r2SCAN meta-GGA run on MgEu in No. 221, [001] axis strained uniaxially by -3% finished: net magnetization = 3.64 Bohr magnetons per atom
DFT (PBEsol) run on GaAlP2 in No. 160 finished: density ρ = 3.245 g/cc, average nearest-neighbor distance = 2.361 angstrom, a = 3.858 angstrom, c-axis lattice parameter = 18.90 angstrom, average nearest-neighbor distance at the 4-coordinate P site = 2.362 angstrom
PET-OMat-S (machine-learned potential) run on NiFe2 in No. 12 (remark: doubtful: it relaxed to a cell whose proportions differ from the given one's by over 8%) finished: volume = 11.5 Å³/atom
DFT (PBE) run on TiSi4C5 in No. 119 finished: enthalpy of formation = -0.18 eV per atom
PBE+D4 run on InGaNSb in No. 156, cell parameters taken from InAlNSb (remark: doubtful) finished: ⟨vF⟩ = 4.243 10⁵ m/s
DFT (PBE) run on NiSnSe in No. 198, ε_biax = -2% in the (111) plane finished: volume = 18.6 Å³/atom
DFT (PBE) run on Sb in No. 221 (remark: doubtful) finished: density of states within about 0.4 eV of the Fermi energy = 0.583 states/eV per atom
PET-MAD-S 1.6 (machine-learned potential) run on ZnGeN2 in R3m, +0.8% biaxial strain in the (0001) plane finished: E_strain = 1.728 meV atom⁻¹, average in-plane stress (tensile positive) = 2.951 GPa